Simulation summary

F replacing O (F<sub>O</sub>) in yttrium monosilicate [P2<sub>1</sub>/c] (Wyckoff 4e, x = 0.11, y = 0.12, z = 0.94) was studied in r2SCAN with HSE06 band edges (remark: further charges may be stable), where its zero-phonon line energy E<sub>ZPL</sub> for capture of a hole by the defect with charge 0 equals 5.56 eV, its reorganization energy for hole capture by the q = 0 defect equals 1.31 eV, its average phonon energy for hole capture in charge state 0 equals 52 meV, its lower bound on the HR factor for hole capture at charge 0 equals 25.1, its classical nonradiative hole-trapping barrier (defect charge 0 before capture) equals 3.47 eV and its E<sub>em</sub> (radiative h⁺ capture, initial charge 0) equals 4.26 eV.
Si on Hf's site next to Ti on Hf's site in monoclinic HfO2 [P21/c] was studied in r²SCAN, where its (0/+1) CTL above the VBM equals 0.20 eV, its (−1/0) CTL above the VBM equals 3.30 eV and its (−2/−1) CTL above the VBM equals 4.02 eV.
F on O's site in NaAu(IO3)4 [P1] (site 1a at 0.85 0.34 0.55, in equilibrium with the phases into which the crystal would decompose) was studied in r2SCAN with HSE06 band edges, where its formation energy (charge +1, Fermi level at VBM) equals -1.49 eV, its formation energy (charge 0, Fermi level at VBM) equals 1.11 eV and its formation energy (charge -1, Fermi level at VBM) equals 3.98 eV.
Within r2SCAN+U, a neutral missing F atom (v<sub>F</sub>) in perovskite potassium trifluoronickelate [Pm-3m] (under fluorine-rich conditions) is found to have an energy of formation of 6.00 eV.